First-principles data

Compound & Space group & Theory & VB spin splitting [meV] & k-linear spin-splitting coefficient of the valence band [eV Å] & SOC-induced conduction-band spin splitting [meV] & Spin-splitting parameter α of the conduction band [eV Å] \\
\hline
NaAcSe$_2$ & I4$_1$/amd & r2SCAN+SOC & 0.00 & 0.00 & 0.00 & 0.00 \\
NaGaO$_2$ (sodium gallate) & R$\bar{3}$m & r2SCAN+SOC & 0.00 & 0.00 & 0.00 & 0.00 \\